Calculated properties

Within DFT (r2SCAN), Zr2PdZn (P4/mmm, No. 123) is found to have an enthalpy of formation of -0.4 eV atom⁻¹.
Within DFT (r2SCAN), La3Cu2In3 (C2/m) is found to have an enthalpy of formation of -0.5 eV atom⁻¹.
TlFe(SeO4)2 (R-3, No. 148) was studied in r2SCAN+U, where its enthalpy of formation equals -1.0 eV atom⁻¹.
Within DFT (r2SCAN), TiCoRhIr (Pmmm, No. 47) is found to have an enthalpy of formation of -0.6 eV atom⁻¹.
Within DFT (r2SCAN), TaNb4Mn5 (P4/mmm, No. 123) is found to have an enthalpy of formation of 0.0 eV atom⁻¹.
Within r2SCAN+rVV10, RbAg4Cl7 (Immm) is found to have an enthalpy of formation of -0.9 eV atom⁻¹.
Within DFT (r2SCAN), AgScSe2 (R3m, No. 160) is found to have an enthalpy of formation of -1.3 eV atom⁻¹.
Within DFT (r2SCAN), La2Pd4Al5 (Fmmm) is found to have an enthalpy of formation of -0.9 eV atom⁻¹.